First-principles data

Q: What does PBEsol+SOC give for trigonal chromium sulfide chloride (CrSCl) (P3m1, trigonal)?
A: The maximum spin magnetic moment on a single atom is 2.959 μB and the magnitude of the largest atomic orbital magnetic moment is 0.019 μB.

Task: estimate the r2SCAN meta-GGA result for the (0001) surface of hexagonal V₃Se₄ (P6₃/m, hexagonal) (8.3 Å slab).
Answer: maximum spin magnetic moment on a single atom 2.286 μB